First-principles data

crystal	symmetry	system	expt.	method	calculated energy band gap [eV]
ordered NaBa0.75Sr0.25As	P-43m, cubic	-	-	HSE06	1.52
Nb5Mo	Cmmm	-3.6% uniaxial strain along [010]	-	LDA	0.00
wurtzite ZnO	P63mc	-1.2% biaxial strain in the (10-10) plane	unstrained ZnO (wurtzite, P63mc): band gap 3.4 eV (300 K)	DD-r²SCANH	3.34
Sn6SiO8	F-43m, cubic	+3.38% shear strain between [110] and [001]	-	HSE06	2.34